| Compound | System | Theory | Remark | Initial-state O 1s binding-energy shift (averaged over the O within 4 Å of the defect, relative to the same atoms without it, mean over 24 sites) [eV] | Initial-state O 1s binding-energy shift (averaged over the O within 4 Å of the defect, relative to the same atoms without it, lowest of 24 sites) [eV] | Initial-state O 1s binding-energy shift (averaged over the O within 4 Å of the defect, relative to the same atoms without it, highest of 24 sites) [eV] |
|---|---|---|---|---|---|---|
| InGaZnO<sub>4</sub> in a low-density amorphous state at 5.24 g/cm³ | O vacancy holding one H (charge +1) | r²SCAN | not checked against measurements; a learned potential made the glass; without the cell's charged background, about 0.2 eV higher per unit of positive charge; with the core hole its sign may differ; some sites aren't minima in HSE06; some sites include a lasting rearrangement of the glass | 0.09 | -0.38 | 0.24 |